DFT results

compound	symmetry	system	theory	remark	result
InGaS₂	I4/mcm	neutral S vacancy (V_S), 32-atom cell	DFT (PBEsol)	-	density of electronic states g(E) within roughly 0.4 eV on either side of the Fermi level 0.113 states/eV per atom
ScZrCoGe2	C2/m	-	DFT (PBEsol)	-	density of electronic states g(E) within roughly 0.4 eV on either side of the Fermi level 0.619 states/eV per atom; G_VRH 82.14 GPa; modulus of elasticity (Hill average) 206.0 GPa; Poisson's ratio νH in the Hill approximation 0.254
Mg₃Ag₂Ga₉	C2/m	Pb replacing Ag (Pb_Ag), 1 in 4	PBEsol+D3(BJ)	-	density of electronic states g(E) within roughly 0.4 eV on either side of the Fermi level 0.345 states/eV per atom
Sc₄Au₃Ge	R3̄m	-	DFT (r2SCAN)	doubtful: the average over energy may be far from the value at the Fermi level itself, and can even change the other way	density of electronic states g(E) within roughly 0.4 eV on either side of the Fermi level 0.680 states/eV per atom
SrMg₅In₂	Immm	neutral In antisite on the Mg site (In_Mg) (9-fold site), 24-atom cell	r²SCAN+D3(BJ)	-	density of electronic states g(E) within roughly 0.4 eV on either side of the Fermi level 0.340 states/eV per atom
TaW₄	I4/m	neutral W antisite on the Ta site (W_Ta), 25-atom cell	DFT (r2SCAN)	-	density of electronic states g(E) within roughly 0.4 eV on either side of the Fermi level 0.356 states/eV per atom
HfTaS2Se2	Cm	Bi substituting for Se (next to 3 Ta), 1 in 12	DFT (r2SCAN)	-	density of electronic states g(E) within roughly 0.4 eV on either side of the Fermi level 0.327 states/eV per atom
CrAl₇	Fm3̄m	-	PBEsol+SOC	-	density of electronic states g(E) within roughly 0.4 eV on either side of the Fermi level 0.512 states/eV per atom; largest local magnetic moment (spin contribution) 2.703 μ_B; maximum magnitude of the site-projected orbital moment 0.011 μ_B
Ti5Si4	P41212	Al substituting for Si (site 2 of 2), 1 in 16	r²SCAN+D3(BJ)-ATM+SOC	-	density of electronic states g(E) within roughly 0.4 eV on either side of the Fermi level 0.623 states/eV per atom
NbMo3	Fm-3m	Mn substituting for Mo (next to 8 Mo), 4.17% Mn	vdW-DF3-opt2	-	density of electronic states g(E) within roughly 0.4 eV on either side of the Fermi level 0.567 states/eV per atom
Mn₄FeNi₁₅	P4/mmm	Co replacing Ni (Co_Ni) (site 4 of 6), 3.33% Co	DFT (PBEsol)	-	density of electronic states g(E) within roughly 0.4 eV on either side of the Fermi level 1.054 states/eV per atom; degree of spin polarisation around EF 8.24 %; largest local magnetic moment (spin contribution) 3.112 μ_B
BaPt3Cu2	P6/mmm	Rb substituting for Ba, 1 in 6	optPBE-vdW	-	density of electronic states g(E) within roughly 0.4 eV on either side of the Fermi level 0.560 states/eV per atom